Simulation summary

Y4IrAl12 (space group Im-3m) by r²SCAN -> intensity reflection coefficient at 450 nm 58 %, intensity reflection coefficient at 550 nm 56 %, intensity reflection coefficient at 633 nm 55 %, intensity reflection coefficient at 650 nm 55 %
SrNi4Sn2 (space group I4/mcm) by r²SCAN -> intensity reflection coefficient at 450 nm 37 %, intensity reflection coefficient at 550 nm 39 %, intensity reflection coefficient at 633 nm 43 %, intensity reflection coefficient at 650 nm 44 %